Simulation summary

the calcium silver phosphide Ca₂AgP (P2₁/m) was studied in r2SCAN, where its avg. Bader charge (Ca) equals 1.40 e, its avg. Bader charge (Ag) equals -1.03 e and its avg. Bader charge (P) equals -1.77 e. the cesium thallium niobium bromide CsTlNbBr₆ (C2/c) was studied in r²SCAN+rVV10, where its avg. Bader charge (Cs) equals 0.87 e, its avg. Bader charge (Tl) equals 0.68 e, its avg. Bader charge (Nb) equals 1.98 e and its avg. Bader charge (Br) equals -0.59 e.